Simulation summary

When yttrium monoaluminate (YAlO3) [#155] (ε_[0001] = -2%, uniaxial) is calculated with DFT (LDA) (remark: doubtful), the directional harmonic mean hole mass ⟨1/mh*⟩⁻¹ is 1.715 m0.
When NaCl-type rubidium iodide is calculated with DFT-r2SCAN, the lattice parameter a is 7.404 Å, the theoretical density is 3.475 g/cc, the average distance from each atom to its closest neighbor is 3.702 Å, the shortest Rb–neighbor distance in the first coordination shell is 3.702 Å and the maximum first-shell bond length around rubidium is 3.702 Å. Experimentally, RbI (Fm-3m) has a = 7.33 Å (rock salt, 298 K) and a density of 3.5533 g/cm³ (NaCl structure, 295 K).
When a two-dimensional structure of Bi1 Ga2 Sb1 Te6 (both in-plane lattice constants changed by +3%) is calculated with HSE06@PBE (remark: doubtful), the ionization energy is 5.40 eV.
When SnSi4C5 [P3m1] (-3% uniaxial strain along [1-100]) is calculated with optB88-vdW, the directional harmonic mean hole mass ⟨1/mh*⟩⁻¹ is 0.597 m0.